DFT results

Within ωB97M-V//PBE0-D3(BJ), the gas-phase reaction InMe2(NMe2) → InMe2 + NMe2 (remark: not checked against measurements) is found to have a DH_298 (bond dissociation enthalpy) of 264.9 kJ/mol, a reaction Gibbs free energy at 298 K and 1 bar of 208 kJ/mol, a reaction Gibbs free energy at 500 K and 1 bar of 169 kJ/mol and a reaction Gibbs free energy at 700 K and 1 bar of 130 kJ/mol.

the gas-phase reaction MoF2Cl3 → MoFCl3 + F was studied in ωB97M-V//PBE0-D3(BJ), where its DH_298 (bond dissociation enthalpy) equals 333.1 kJ/mol, its reaction Gibbs free energy at 298 K and 1 bar equals 289 kJ/mol, its reaction Gibbs free energy at 500 K and 1 bar equals 260 kJ/mol and its reaction Gibbs free energy at 700 K and 1 bar equals 232 kJ/mol.

Within CCSD(T)//PBE0-D3(BJ), the gas-phase reaction AsMe2(NMe2) → AsMe2 + NMe2 (remark: not checked against measurements) is found to have a DH_298 (bond dissociation enthalpy) of 243.7 kJ/mol.

Within ωB97M-V//PBE0-D3(BJ), the gas-phase reaction GeCl2(OMe2) → GeCl2 + Me2O (remark: not checked against measurements) is found to have a DH_298 (bond dissociation enthalpy) of 65.0 kJ/mol, a reaction Gibbs free energy at 298 K and 1 bar of 21 kJ/mol, a reaction Gibbs free energy at 500 K and 1 bar of -10 kJ/mol and a reaction Gibbs free energy at 700 K and 1 bar of -39 kJ/mol.